Simulation summary

r2SCAN+SOC gives SrPtGeO5 (C2/c, No. 15) a spin splitting ΔE_VB of 0.00 meV, a valence-band linear Rashba/Dresselhaus spin-splitting coefficient of 0.00 eV Å, a SOC-induced conduction-band spin splitting of 0.00 meV and a SOC-induced spin-splitting parameter α (conduction band) of 0.00 eV Å.
DFT-r2SCAN gives Pd5Cu2Si (Pbam, No. 55) an orbital-resolved DOS at E_F for Pd 4d (eV⁻¹ per Pd atom) of 0.29, an orbital-resolved DOS at E_F for Cu 3d (eV⁻¹ per Cu atom) of 0.24 and an orbital-resolved DOS at E_F for Si 3p (eV⁻¹ per Si atom) of 0.46.
DFT-r2SCAN gives Fe3S8 (R-3, No. 148) a volume of 15.0 Å^3/atom.
DFT-r2SCAN predicts that SrLaZn2 (P4/mmm, No. 123) has an average net Bader charge per Sr atom of 1.24 e, an average net Bader charge per La atom of 1.15 e and an average net Bader charge per Zn atom of -1.20 e.
DFT-r2SCAN gives Ba3O(CO4) (I4/mcm, No. 140) a calculated VBM–CBM gap of 4.26 eV.
DFT-r2SCAN gives Ca2PdSn (Amm2, No. 38) an electronic density of states at the Fermi level N(E_F) of 0.53 per eV per atom.
DFT-r2SCAN predicts that MnSnS2 (R-3m, No. 166) has a DOS at E_F with SOC of 0.45 per eV per atom.
r2SCAN+rVV10 gives RbSeS4 (P-1) an average net Bader charge per Rb atom of 0.84 e, an average net Bader charge per Se atom of 0.23 e and an average net Bader charge per S atom of -0.27 e.